Simulation summary

Compound; Space group; Method; Remark; Magnetic moment [μB/atom]
V3O7; Pmm2, #25; r²SCAN+U+rVV10; the magnetic order is undecided; 0.10
NaNi2O4; P2_1/m, #11; r²SCAN+U; the magnetic order is undecided; 0.14